Computed values

When a pair made of manganese at an interstitial site and a substitutional gold atom (Mn(i)–Au(Si)) in Si (charge 0, spin 2, about Cs symmetry, nucleus: Si with 3 Si at 2.33 to 2.38 Å, 1 Au at 2.44 Å and 1 Mn at 2.77 Å, 2.77 Å from the atom with the most spin) is calculated with HSE06 (remark: sensitive to the k-mesh), the net spin on the atom (in its Voronoi cell) is 0.049 electrons, the net s spin on the atom (in its PAW sphere) is 0.005 electrons and the net p spin on the atom (in its PAW sphere) is 0.018 electrons.
When the etch step ClF3(g) → ClF (near the surface, with no covalent bond to it) + F (on 1 Hf and 1 O) + F (on 2 Hf) (ClF3 breaking its Cl-F bond) on bare monoclinic HfO2(001) (1.06 nm² cell) is calculated with RPBE//r2SCAN+rVV10 (remark: not checked against measurements; the surface is metastable, as it has a lower form), the energy of the same dissociation (from the separated reactants to its lowest product found, which may be bonded otherwise than in the equation) is -1.51 eV.
We ran r2SCAN on the V_Ga(H)_3 defect near the interface of an Al2O3 overlayer on GaN(0001) (0.8 Å into the GaN from interface 1, the Ga face, (0001), of GaN against Al2O3) (remark: one site in one model; one charge is only metastable; the defect moves or rebonds away from this site; includes a wider rearrangement of the stack; an unsure charge correction; its depth differs with its charge; the same calculation in HSE06 missed its lab check) and found that its transition level above valence band of GaN (+6/+5) is -0.27 eV and its transition level above valence band of GaN (+5/0) is -0.01 eV.
We ran r2SCAN ΔSCF on r2SCAN+rVV10 geometries on an N atom (bonded to C and W) of intact adsorbed W(NtBu)2(NMe2)2 on clean (010) face of orthorhombic NiSi (Pnma, shortest axis b) (coverage 0.44 per nm²) (remark: its lab check passed, but had no case like this; the thin slab distorts; the surface is metastable, as it has a lower form; partly dissociated, with a bond stretched by over 18%) and found that its core-level N 1s binding energy (from the Fermi level, calibrated to one measured line) is 397.35 eV.